| formula | method | remark | result |
|---|---|---|---|
| non-crystalline Ge17S50Sb33 | r²SCAN+rVV10 | a learned potential made the glass | harmonic specific heat at 500 K 0.353 kJ/(kg K); harmonic specific heat at 600 K 0.356 kJ/(kg K) |
| non-crystalline ZnO-GeO2-SiO2-In2O3 (31.2 mol% GeO2, 20.8 mol% SiO2 and 4.2 mol% In2O3, balance ZnO) | r²SCAN+rVV10 | a learned potential made the glass | harmonic specific heat at 500 K 0.616 kJ/(kg K); harmonic specific heat at 600 K 0.641 kJ/(kg K) |
| non-crystalline SiO2-Al2O3 (30.7 mol% Al2O3, balance SiO2) | r²SCAN+rVV10 | a learned potential made the glass | harmonic specific heat at 500 K 0.990 kJ/(kg K); harmonic specific heat at 600 K 1.05 kJ/(kg K) |
| non-crystalline HfO2-Al2O3-La2O3-ZrO2 (16.2 mol% Al2O3, 15.6 mol% ZrO2 and 13.6 mol% La2O3, balance HfO2) | r²SCAN+rVV10 | a learned potential made the glass | harmonic specific heat at 100 K 0.143 kJ/(kg K); harmonic specific heat at 150 K 0.214 kJ/(kg K); harmonic specific heat at 200 K 0.271 kJ/(kg K); harmonic specific heat at 250 K 0.313 kJ/(kg K); harmonic specific heat at 300 K 0.345 kJ/(kg K); harmonic specific heat at 400 K 0.385 kJ/(kg K) |